Computed values

We ran GGA-PBEsol on a V_Cr[0] center in CrAu3 (I4/mmm) (32-atom cell) and found that its average outward displacement of the defect's nearest neighbors is -0.023 angstrom and its maximum displacement of a host atom from its unrelaxed position is 0.046 angstrom.